Calculated properties

compound, space group, case, method, remark, result
ZrPt2S2Se4, P3m1, "As substituting for S (next to 3 Pt), 12.5% As", GFN1-xTB (tight binding), doubtful: it relaxed to a cell whose proportions differ from the given one's by over 8%, average DOS within approximately ±0.4 eV of the Fermi level 0.701 states/eV per atom
TaNb2WS8, Imm2, -, TASK, -, average DOS within approximately ±0.4 eV of the Fermi level 0.496 states/eV per atom
Sc6AsS5, C2/m, "substitutional Ti on the Sc site (TiSc) (site 2 of 2), 4.17% Ti-doped", HSE06, "doubtful: the cells may differ in a second way, such as a distortion that only some of them made, so their differences needn't come from the stated change", average DOS within approximately ±0.4 eV of the Fermi level 0.338 states/eV per atom
Mo6SnSe8, R-3, "neutral Mo interstitial, 30-atom cell", r2SCAN, "doubtful: the average over energy may be far from the value at the Fermi level itself, and can even change the other way", average DOS within approximately ±0.4 eV of the Fermi level 0.297 states/eV per atom
RuIr3, C2/m, -, HSE06, -, average DOS within approximately ±0.4 eV of the Fermi level 0.681 states/eV per atom
Hf6Ta2Si2GeC, C2, -, r2SCAN, -, "average DOS within approximately ±0.4 eV of the Fermi level 0.376 states/eV per atom; G_Hill 118.6 GPa; VRH-averaged elastic modulus E 288.8 GPa; mixing enthalpy with respect to Aem2 Hf3TaSiGe and Aem2 Hf3TaSiC 54.31 meV per atom; Poisson's ratio (Hill) 0.217; speed of sound (longitudinal, polycrystalline) 5.072 km/s"
Ba5V5O14, P-3m1, -, r2SCAN, -, average DOS within approximately ±0.4 eV of the Fermi level 0.264 states/eV per atom; spin polarization P close to the Fermi level 96.57 %; maximum site-projected spin moment 1.770 μB
Co3Pd, P-6m2, -, PBEsol, -, average DOS within approximately ±0.4 eV of the Fermi level 0.989 states/eV per atom; spin polarization P close to the Fermi level -58.87 %; maximum site-projected spin moment 1.783 μB
PdTl2, I4/mcm, -, PBEsol, -, average DOS within approximately ±0.4 eV of the Fermi level 0.415 states/eV per atom
Ru9Ir7, P3m1, "substitutional Au on the Ru site (AuRu) (site 8 of 9), 11.1% Au-doped", r2SCAN, -, average DOS within approximately ±0.4 eV of the Fermi level 0.882 states/eV per atom
Sc9ZrIn2, P4/mmm, "Hf substituting for Sc (site 1 of 4), 1 in 18", PBEsol, -, average DOS within approximately ±0.4 eV of the Fermi level 1.352 states/eV per atom
Hf3B2Bi, P63/mmc, "neutral missing Hf atom (VHf) (6-fold site), simulation box of 36 atoms", PBEsol, -, average DOS within approximately ±0.4 eV of the Fermi level 0.472 states/eV per atom
Zr4SnPN2, P-6m2, -, r2SCAN+D3(BJ), -, average DOS within approximately ±0.4 eV of the Fermi level 0.367 states/eV per atom
HfRh2Zn, Fm-3m, "Pt substituting for Rh, 1 in 16", optPBE-vdW, -, average DOS within approximately ±0.4 eV of the Fermi level 0.378 states/eV per atom
ZrMnPt2, P4/mmm, -, r2SCAN, -, average DOS within approximately ±0.4 eV of the Fermi level 0.537 states/eV per atom; spin polarization P close to the Fermi level -70.37 %; maximum site-projected spin moment 3.590 μB
NbNiSn, P63/mmc, "substitutional Zn on the Sn site (ZnSn), 1 in every 12 substituted", r2SCAN+SOC, -, average DOS within approximately ±0.4 eV of the Fermi level 0.744 states/eV per atom
delafossite PtCoO2, -, "substitutional Nb on the Co site (NbCo), 1 in every 7 substituted", PBEsol, doubtful, average DOS within approximately ±0.4 eV of the Fermi level 0.469 states/eV per atom; spin polarization P close to the Fermi level 19.01 %; net magnetic moment of the simulation cell (spin only) 1.799 μB
AuCu2Zn, F222, -, r2SCAN, -, "average DOS within approximately ±0.4 eV of the Fermi level 0.281 states/eV per atom; G_Hill 38.54 GPa; VRH-averaged elastic modulus E 106.5 GPa; Poisson's ratio (Hill) 0.381; speed of sound (longitudinal, polycrystalline) 4.096 km/s; speed of sound (shear waves, polycrystal) 1.796 km/s"
Ba3Ge2Si2, Immm, -, HSE06, -, average DOS within approximately ±0.4 eV of the Fermi level 0.441 states/eV per atom
Mn4CoPd2Ni, I4/mmm, -, HISS, -, average DOS within approximately ±0.4 eV of the Fermi level 0.279 states/eV per atom; spin polarization P close to the Fermi level -30.32 %; maximum site-projected spin moment 4.128 μB
Hf2Zr2TaS10, P-3m1, "neutral missing S atom (VS) (site 1 of 5), simulation box of 45 atoms", HSEsol, -, average DOS within approximately ±0.4 eV of the Fermi level 0.277 states/eV per atom
Ti2MoCu, P4/mmm, "Mn substituting for Ti, 1 in 16", r2SCAN, -, average DOS within approximately ±0.4 eV of the Fermi level 0.922 states/eV per atom; spin polarization P close to the Fermi level 0.40 %; net magnetic moment of the simulation cell (spin only) 3.032 μB; maximum site-projected spin moment 3.591 μB
TiCu2Al, Fm-3m, "Ca substituting for Ti, 1 in 8", r2SCAN, -, average DOS within approximately ±0.4 eV of the Fermi level 0.347 states/eV per atom
IrRh8, I4/mmm, -, HSE06, -, average DOS within approximately ±0.4 eV of the Fermi level 0.924 states/eV per atom